Calculated properties

gaseous HfO(OH)2, name: dihydroxooxohafnium; ωB97X-D3(BJ); zero point energy (ZPE) 0.770 eV; minimum harmonic frequency ω<sub>min</sub> 88 1/cm; harmonic wavenumber of the highest-frequency mode 3976 1/cm
gaseous MoO2(Me-amd), name: (N,N'-dimethylacetamidinato)dioxomolybdenum; ωB97X-D3(BJ); zero point energy (ZPE) 3.773 eV